Simulation summary

Q: What does mBEEF give for the (010) facet of orthorhombic ZnFrI₃ (space group Cmc2₁) (7.4 Å thin film)?
A: The electron affinity is 2.46 eV.

Task: estimate the LDA result for Sn on the In site (Sn_In) (site 2 of 3) in monoclinic In₃Sc₃YN₇ (space group Cm) (1 out of 9).
Answer: computed largest energy gap near the Fermi level 1.240 eV and computed electronic gap between occupied and empty levels 0.000 eV

Q: What does MS1 give for the (001) facet of tetragonal Ir₄Cr (space group I4/m) (9.4 Å thin film) (remark: doubtful: it includes the strain energy of another functional's geometry)?
A: The surface formation energy is 3.01 J/m2.

Task: estimate the r2SCAN result for orthorhombic Al₃Co₃WTi₂ (space group Amm2).
Answer: V/N 13.6 Å3/atom

Task: estimate the HSE06 result for a (110) thin film of InZnSr₄ (~8 Å thick, outermost In replaced by Cd).
Answer: E_vac − E_F 2.72 eV

Q: What does rVV10 give for Sn substituting for Bi in BiSe2 (space group P-1) (1 in 12)?
A: The a is 4.222 Å, the cell parameter along the b axis is 5.838 Å, the lattice constant c is 7.911 Å, the average of the 7 shortest interatomic distances from the doping site is 3.087 Å and the relative variation of the volume per atom is -0.503 %.

Task: estimate the PBEsol result for tetragonal Rh₄MgGe₆ (space group I4̄2m).
Answer: incompressibility 146 GPa

Task: estimate the TM result for tetragonal Al₄Ni₃Co₃Ta₂ (space group I4/mmm) (remark: doubtful: it includes the strain energy of another functional's geometry).
Answer: formation energy per atom -0.47 eV/atom

Q: What does GAM give for the (112̄0) facet of rhombohedral RhTeS₂ (space group R3̄m) (5.3 Å thin film)?
A: The computed bandgap energy is 0.00 eV.

Task: estimate the EAM (force field) result for monoclinic Ni₃PdCo (space group Cm).
Answer: V/N 11.9 Å3/atom

Task: estimate the PBEsol+DMFT result for monoclinic Al₃Ag₂Co₃ (space group C2).
Answer: largest screened d-shell local moment in the paramagnetic phase 0.918 μ_B and largest instantaneous d-electron local moment 1.569 μ_B

Task: estimate the PBEsol result for Bi on the Tc site (Bi_Tc) in monoclinic TcSrO₃ (space group C2/m) (1 out of 6) (remark: doubtful: two programs disagree under PBEsol).
Answer: net spin magnetization integrated over the cell 2 μ_B and maximum site-projected spin moment 0.881 μ_B

Q: What does HSE06 give for orthorhombic IrFe₂ (space group Cmcm) (remark: not the ground state)?
A: The DOS near E_F (about ±0.2 eV) is 0.440 states/eV per atom, the degree of spin polarisation around E_F is -42.74 % and the maximum site-projected spin moment is 3.225 μ_B.

Q: What does BLYP give for the (110) surface of CsMoO3 (space group P21/m) (8.0 Å film)?
A: The valence band maximum below the vacuum level is 2.98 eV.

Q: What does GAM give for a (001) film of La3Ag2Al4 (about 8 Å thick (on the ordered crystal's own axes), with Mg for the outermost Al)?
A: The DOS near E_F (about ±0.2 eV) is 1.145 states/eV per atom.

Q: What does r2SCAN give for a neutral Pt self-interstitial (Ptᵢ) in hexagonal Cu₂Pt₃La (space group P6/mmm) (36-atom host supercell)?
A: The largest displacement of a host atom is 0.635 Å.